HSE06 hybrid DFT predicts that lutetium on the cadmium site (LuCd) in stannite CCdTS (site fraction 1/4) has a theoretical ε(lowest unoccupied) − ε(highest occupied) of 0.000 eV.

HSE12s predicts that antimony on the zirconium site (SbZr) in zircon (ZrSiO$_4$) (site fraction 1/8) has a theoretical ε(lowest unoccupied) − ε(highest occupied) of 1.302 eV, a net spin magnetisation per cell of 1 μ_B and a largest atomic spin magnetic moment of 0.295 μ_B.

DFT-LDA gives TiSnPt$_2$S$_8$ (P3m1, trigonal) a theoretical ε(lowest unoccupied) − ε(highest occupied) of 0.101 eV.

AK13 predicts that rhodium on the ruthenium site (RhRu) in FeSi-type ruthenium monosilicide (site fraction 1/16) (remark: doubtful: the moment doesn't fit the electron count, so bands are partly filled on this k-mesh) has a theoretical ε(lowest unoccupied) − ε(highest occupied) of 0.000 eV.

HLE16 predicts that hydrogen on the oxygen site (HO) (next to 1 Fe and 1 Hf) in PbFe$_2$HfO$_6$ (Amm2, orthorhombic) (5.56% H substitution) (remark: not the ground state) has a theoretical ε(lowest unoccupied) − ε(highest occupied) of 0.081 eV.

r2SCAN meta-GGA predicts that nickel on the copper site (NiCu) in stannite Cu$_2$CdSnTe$_4$ (site fraction 1/8) (remark: doubtful: the moment doesn't fit the electron count, so bands are partly filled on this k-mesh) has a theoretical ε(lowest unoccupied) − ε(highest occupied) of 0.000 eV.

DFT (PBEsol) gives Li substituting for Hg (site 2 of 2) in SnHg3Se4 (I-42m) (1 in 12) a theoretical ε(lowest unoccupied) − ε(highest occupied) of 0.000 eV.

HISS gives VTaO$_4$ (P2/c, monoclinic) a theoretical ε(lowest unoccupied) − ε(highest occupied) of 3.944 eV and a largest atomic spin magnetic moment of 1.673 μ_B.

HSE06 hybrid DFT predicts that Cd substituting for Ru in Ru3Sn7 (Im-3m) (1 in 12) has a theoretical ε(lowest unoccupied) − ε(highest occupied) of 0.000 eV.

DSH gives Mg$_3$Nb$_2$O$_7$F (Cm, monoclinic) (distant dopant pair) a theoretical ε(lowest unoccupied) − ε(highest occupied) of 3.611 eV, a net spin magnetisation per cell of 2 μ_B and a largest atomic spin magnetic moment of 0.454 μ_B.

TPSSh predicts that the neutral V(W) defect (next to 3 S and 3 Se) in ordered WS₀.₅Se₀.₅Te (P3m1, No. 156) (24-atom supercell) (remark: doubtful) has a theoretical ε(lowest unoccupied) − ε(highest occupied) of 0.044 eV.

r2SCAN+D3(BJ)-ATM gives a neutral indium monovacancy (VIn) (site 7 of 7) in In$_7$AlP$_4$As$_4$ (Pm, monoclinic) (32 atoms/cell) (remark: doubtful: the moment doesn't fit the electron count, so bands are partly filled on this k-mesh) a theoretical ε(lowest unoccupied) − ε(highest occupied) of 0.000 eV.

rMS-RPBEl gives tellurium on the selenium site (TeSe) (site 5 of 5) in HfPt$_2$SSe$_5$ (P3m1, trigonal) (site fraction 1/20) a theoretical ε(lowest unoccupied) − ε(highest occupied) of 0.114 eV.

DFT (PBEsol) gives a neutral Tl interstitial in BaTlO6I (P312) (27-atom cell) a theoretical ε(lowest unoccupied) − ε(highest occupied) of 0.000 eV.

r2SCANh predicts that a neutral nitrogen monovacancy (VN) in CoCNO$_2$H$_5$Cl$_2$ (C2/c, monoclinic) (48 atoms/cell) has a theoretical ε(lowest unoccupied) − ε(highest occupied) of 0.587 eV, a net spin magnetisation per cell of 11 μ_B and a largest atomic spin magnetic moment of 2.692 μ_B.

HSE06 hybrid DFT predicts that Rb$_3$ErP$_2$O$_8$ (P$\bar{3}$m1, trigonal) has a theoretical ε(lowest unoccupied) − ε(highest occupied) of 6.043 eV and a largest atomic spin magnetic moment of 2.956 μ_B.